DFT results

According to GGA-PBEsol, Pca21-phase HfO2 doped with 12.5% La and 6.25% Ge (cation-site basis) and containing 3.12% compensating O vacancies (O-site basis) (σ = 0, Hf26La4Ge2O62 SQS (one configuration), monodomain, direction 1 = longest axis, direction 3 = +P defined from the fluorite structure) (remark: not checked against measurements; the polar phase is strongly distorted) has a stiffness matrix element C11 of 238 GPa, a stiffness matrix element C22 of 345 GPa, a stiffness matrix element C33 of 323 GPa, a stiffness matrix element C23 of 135 GPa, a stiffness matrix element C13 of 80 GPa and a stiffness matrix element C12 of 118 GPa.

According to r²SCAN, Li-P co-doped wurtzite GaN with 8.33% Li and 8.33% P on the cation sites (zero external stress, random alloy modelled by one Ga40Li4P4N48 SQS, no domain walls) (remark: not checked against measurements) has a stiffness matrix element C11 of 313 GPa, a stiffness matrix element C12 of 114 GPa, a stiffness matrix element C13 of 86 GPa, a stiffness matrix element C33 of 314 GPa and a stiffness matrix element C44 of 85 GPa.

According to GGA-PBEsol, wurtzite Al0.67Sc0.33N containing 16.7 at.% boron relative to total cations ((0001)-oriented film at -1% biaxial strain, single Al24Sc16B8N48 special quasirandom structure, monodomain) (remark: not checked against measurements) has a stiffness matrix element C11 of 278 GPa, a stiffness matrix element C12 of 152 GPa, a stiffness matrix element C13 of 125 GPa, a stiffness matrix element C33 of 205 GPa and a stiffness matrix element C44 of 85 GPa.

At the LDA level, wurtzite AlN with Li on 8.33% of the cation sites and Hf on 16.7% of the cation sites (stress-free, one quasi-random Al36Hf8Li4N48 cell, single domain) (remark: not checked against measurements) shows a stiffness matrix element C11 of 304 GPa, a stiffness matrix element C12 of 134 GPa, a stiffness matrix element C13 of 125 GPa, a stiffness matrix element C33 of 217 GPa and a stiffness matrix element C44 of 93 GPa.

At the HSE06 level, B4-type GaN with 16.7% of its cation sites occupied by Sc, columnar dopant ordering along the c axis (single-domain configuration, supercell of Ga40Sc8N48, σij = 0 for all components) (remark: not checked against measurements) shows a stiffness matrix element C11 of 324 GPa, a stiffness matrix element C12 of 140 GPa, a stiffness matrix element C13 of 111 GPa, a stiffness matrix element C33 of 321 GPa and a stiffness matrix element C44 of 90 GPa.

At the LDA level, polar o-ZrO2 with 3.12% of the cations replaced by Mg and 1.56% of the O sites left vacant as compensation ((001) film, +2% biaxial strain, Zr31MgO63 SQS cell, single domain, axis 1 = long axis, axis 3 ∥ P (fluorite reference)) (remark: not checked against measurements) shows a stiffness matrix element C11 of 296 GPa, a stiffness matrix element C22 of 358 GPa, a stiffness matrix element C33 of 338 GPa, a stiffness matrix element C23 of 112 GPa, a stiffness matrix element C13 of 93 GPa and a stiffness matrix element C12 of 99 GPa.

According to GGA-PBEsol, wurtzite AlN with Nd on 33.3% of the cation sites (stress-free, one quasi-random Al32Nd16N48 cell, single domain) (remark: not checked against measurements) has a stiffness matrix element C11 of 209 GPa, a stiffness matrix element C12 of 113 GPa, a stiffness matrix element C13 of 108 GPa, a stiffness matrix element C33 of 222 GPa and a stiffness matrix element C44 of 50 GPa.

At the GGA-PBEsol level, polar orthorhombic (Pca21) HfO2 with La on 6.25% of the cation sites and compensating vacancies on 1.56% of the O sites ((001) film at +2% biaxial strain, one quasi-random Hf30La2O63 cell, single domain, axis 1 the long one and 3 along the polarization as counted from fluorite) (remark: not checked against measurements) shows a stiffness matrix element C11 of 220 GPa, a stiffness matrix element C22 of 334 GPa, a stiffness matrix element C33 of 327 GPa, a stiffness matrix element C23 of 103 GPa, a stiffness matrix element C13 of 66 GPa and a stiffness matrix element C12 of 69 GPa.

According to HSE06, wurtzite GaN with Be on 25% of the cation sites and Hf on 25% of the cation sites (stress-free, one quasi-random Ga24Be12Hf12N48 cell, single domain) (remark: not checked against measurements) has a stiffness matrix element C11 of 254 GPa, a stiffness matrix element C12 of 123 GPa, a stiffness matrix element C13 of 113 GPa, a stiffness matrix element C33 of 251 GPa and a stiffness matrix element C44 of 90 GPa.

At the GGA-PBEsol level, polar orthorhombic (Pca21) Hf0.5Zr0.5O2 with Ba on 9.38% of the cation sites and compensating vacancies on 4.69% of the O sites (stress-free, one quasi-random Zr15Hf14Ba3O61 cell, single domain, axis 1 the long one and 3 along the polarization as counted from fluorite) (remark: not checked against measurements; a more distorted form of the stress-free polar phase is lower) shows a stiffness matrix element C11 of 300 GPa, a stiffness matrix element C22 of 275 GPa, a stiffness matrix element C33 of 305 GPa, a stiffness matrix element C23 of 98 GPa, a stiffness matrix element C13 of 123 GPa and a stiffness matrix element C12 of 136 GPa.

According to GGA-PBEsol, wurtzite BeO containing 41.7 at.% zinc relative to total cations (zero external stress, random alloy modelled by one Be28Zn20O48 SQS, no domain walls) (remark: not checked against measurements) has a stiffness matrix element C11 of 282 GPa, a stiffness matrix element C12 of 124 GPa, a stiffness matrix element C13 of 112 GPa, a stiffness matrix element C33 of 322 GPa and a stiffness matrix element C44 of 73 GPa.

According to r2SCAN+rVV10, wurtzite ZnO with Mg on 16.7% of the cation sites ((0001) film at -2% biaxial strain, one quasi-random Zn40Mg8O48 cell, single domain) (remark: not checked against measurements) has a stiffness matrix element C11 of 214 GPa, a stiffness matrix element C12 of 136 GPa, a stiffness matrix element C13 of 122 GPa, a stiffness matrix element C33 of 255 GPa and a stiffness matrix element C44 of 34 GPa.

According to LDA, polar o-Hf0.5Zr0.5O2 with 3.12% of the cations replaced by Mg and 1.56% of the O sites left vacant as compensation ((111) film, +3% biaxial strain, Zr16Hf15MgO63 SQS cell, single domain, axis 1 = long axis, axis 3 ∥ P (fluorite reference)) (remark: not checked against measurements) has a stiffness matrix element C11 of 290 GPa, a stiffness matrix element C22 of 374 GPa, a stiffness matrix element C33 of 380 GPa, a stiffness matrix element C23 of 117 GPa, a stiffness matrix element C13 of 85 GPa and a stiffness matrix element C12 of 105 GPa.

According to r2SCAN+rVV10, polar orthorhombic (Pca21) HfO2 with Al on 6.25% of the cation sites and compensating vacancies on 1.56% of the O sites ((111) film at -1% biaxial strain, one quasi-random Hf30Al2O63 cell, single domain, axis 1 the long one and 3 along the polarization as counted from fluorite) (remark: not checked against measurements) has a stiffness matrix element C11 of 370 GPa, a stiffness matrix element C22 of 416 GPa, a stiffness matrix element C33 of 417 GPa, a stiffness matrix element C23 of 140 GPa, a stiffness matrix element C13 of 115 GPa and a stiffness matrix element C12 of 147 GPa.

At the LDA level, B4-type AlN with 25% of its cation sites occupied by La, columnar dopant ordering along the c axis (single-domain configuration, supercell of Al36La12N48, σij = 0 for all components) (remark: not checked against measurements) shows a stiffness matrix element C11 of 244 GPa, a stiffness matrix element C12 of 128 GPa, a stiffness matrix element C13 of 82 GPa, a stiffness matrix element C33 of 313 GPa and a stiffness matrix element C44 of 69 GPa.

According to HSE06, hafnium-doped wurtzite Zn0.67Mg0.33O (2.08% of the cation sites) with 2.08% compensating cation vacancies (zero external stress, random alloy modelled by one Zn30Mg16HfO48 SQS, no domain walls) (remark: not checked against measurements) has a stiffness matrix element C11 of 198 GPa, a stiffness matrix element C12 of 111 GPa, a stiffness matrix element C13 of 96 GPa, a stiffness matrix element C33 of 154 GPa and a stiffness matrix element C44 of 47 GPa.